DFT results

tetragonal Sc₂OsIn (P4/mmm) was studied in DFT (r2SCAN), where its magnetic moment per atom equals 0.00 μ_B/atom.

tetragonal NaTl₃Se₄ (I422) was studied in r2SCAN+rVV10, where its magnetic moment per atom equals 0.00 μ_B/atom.